First-principles data

r2SCAN on r2SCAN+rVV10 geometries run on bare rutile-phase SnO2 (110) substrate, Cl atom (bonded to Sn of the surface) of reacted SiMe3Cl (split into C3H9Si (on O) and Cl (on Sn)), coverage 0.78 per nm² (remark: other products may be lower) finished: Bader charge of Cl (ground state) = -0.60 e, Bader charge of Cl (with the core hole, counting its charge) = 0.09 e, adsorbate's gain of Bader electrons with the core hole (which overstates the charge transfer) = 0.28